DFT results

We ran r²SCAN on orthorhombic CaSe3 in Pmm2 (remark: doubtful: it includes the strain energy of another functional's geometry) and found that its ΔHf is -1.0 eV per atom.

We ran r2SCAN+rVV10 on rhombohedral Ge2Si3C3Sn2 in R3m and found that its ΔHf is 0.3 eV per atom.

When tetragonal BaCaHf2O6 in P4/mmm is calculated with r²SCAN, the ΔHf is -3.6 eV per atom.

When cubic In3GaP4 in P-43m is calculated with LDA, the ΔHf is -0.3 eV per atom.

We ran SevenNet-0 (machine-learned potential) on tetragonal CsAs4F13 in I-4 and found that its ΔHf is -2.2 eV per atom.

When hexagonal Cs6NiCdO2 in P-6m2 is calculated with r²SCAN (remark: doubtful: it includes the strain energy of another functional's geometry), the ΔHf is -0.4 eV per atom.

When tetragonal tungsten triselenide (WSe3) in P4/ncc is calculated with r²SCAN, the ΔHf is -0.2 eV per atom.

We ran r2SCAN+rVV10 on SnC in P-6m2 and found that its ΔHf is 1.6 eV per atom.